Computed values

orthorhombic BaIn intermetallic [Cmcm, No. 63], (010) slab / DFT-r2SCAN / NH₃ adsorption energy ΔE_ads in the molecular state from r2SCAN -0.61 eV
orthorhombic CaSn intermetallic [Cmcm, No. 63], (100) slab / DFT-r2SCAN / NH₃ adsorption energy ΔE_ads in the molecular state from r2SCAN -0.92 eV